Q: What does SCAN give for Al1 Ga4 Ir1 (I4/mcm) (remark: doubtful: it includes the strain energy of another functional's geometry)?
A: The E_form is -0.39 eV per atom.

Q: What does mBEEF give for TiMoAl2 (Imm2) (remark: doubtful: it includes the strain energy of another functional's geometry)?
A: The E_form is -0.29 eV per atom.

Q: What does r²SCAN+rVV10 give for C1 Sn1 (R-3m) (remark: doubtful: it includes the strain energy of another functional's geometry)?
A: The E_form is 0.76 eV per atom.

Q: What does TM give for Ag3 As2 K3 (R-3m)?
A: The E_form is -0.32 eV per atom.

Task: estimate the LDA result for Bi2 Cu3 O6 Y1 (C2/m) (remark: doubtful: it includes the strain energy of another functional's geometry).
Answer: E_form -1.55 eV per atom

Task: estimate the AM05 result for Cu1 Ge1 Mn1 Ni1 O6 (R3) (remark: not the ground state; doubtful: it includes the strain energy of another functional's geometry).
Answer: E_form -1.23 eV per atom

Q: What does PET-MAD-S 1.6 (machine-learned potential) give for a sheet of Hf3 S4 Te4 Zr1 (Pm) (1 monolayer) (remark: doubtful: it includes the strain energy of another functional's geometry)?
A: The E_form is -1.39 eV per atom.

Q: What does r²SCAN+D3(BJ) give for Rh5 Si1 Zn4 (P4/mmm)?
A: The E_form is -0.59 eV per atom.